DFT results

Formula	Case	Method	Remark	Enthalpy relative to the P6/mmm phase [meV per atom]
β-titanium	at 2 GPa	DFT (PBEsol)	doubtful: it includes the strain energy of another functional's geometry	117.7